chalcopyrite silver gallium sulfide, zirconium replacing gallium, 25% Zr doping / PBEsol+SOC (remark: doubtful: the moment doesn't fit the electron count, so bands are partly filled on this k-mesh) / total spin magnetic moment of the cell 0.785 Bohr magnetons / maximum site-projected spin moment 0.412 Bohr magnetons / largest absolute orbital contribution to an atom's magnetic moment 0.034 Bohr magnetons
BiBr₆InRb₂ in R3, No. 146, strontium replacing rubidium (site 1 of 2), 1 in every 6 substituted / GGA-PBEsol (remark: doubtful: the moment doesn't fit the electron count, so bands are partly filled on this k-mesh) / total spin magnetic moment of the cell 0.556 Bohr magnetons / maximum site-projected spin moment 0.170 Bohr magnetons
O₈Si₃Ti in Pmmm, No. 47, neutral silicon vacancy defect (site 1 of 3), supercell of 36 atoms / GGA-PBEsol (remark: doubtful: the moment doesn't fit the electron count, so bands are partly filled on this k-mesh) / total spin magnetic moment of the cell 3.184 Bohr magnetons / maximum site-projected spin moment 0.375 Bohr magnetons
In₂MnS₆Zr₂ in C2/m, No. 12, zinc replacing indium, 1 in every 6 substituted / DFT-LDA (remark: not the ground state) / total spin magnetic moment of the cell 14.06 Bohr magnetons / maximum site-projected spin moment 4.199 Bohr magnetons
Rb2MnBr4 in I4/mmm, Ba substituting for Rb, 1 in 8 / r²SCAN (remark: doubtful) / total spin magnetic moment of the cell 0.054 Bohr magnetons / maximum site-projected spin moment 4.380 Bohr magnetons
Al₃N₂O₆Sc₃ in C2/m, No. 12, manganese replacing scandium (4-fold site), 1 in every 6 substituted / r2SCAN+rVV10 / total spin magnetic moment of the cell 4 Bohr magnetons / maximum site-projected spin moment 3.416 Bohr magnetons
H₂ILiSe in Pmma, No. 51, neutral interstitial lithium, supercell of 40 atoms / TASK / total spin magnetic moment of the cell 0.993 Bohr magnetons / maximum site-projected spin moment 0.258 Bohr magnetons
CaCl₂Cs₂I₂ in I4/mmm, No. 139, sulfur replacing chlorine, 1 in every 10 substituted / r²SCAN / total spin magnetic moment of the cell 1 Bohr magnetons / maximum site-projected spin moment 0.684 Bohr magnetons